ScHfN2 (space group R-3m, No. 166); r²SCAN; r2SCAN resistivity of a square wire of width 8 nm at 300 K 24.8 μΩ-cm
Ti2CO (space group R-3m); r²SCAN; r2SCAN resistivity of a square wire of width 8 nm at 300 K 19.2 μΩ-cm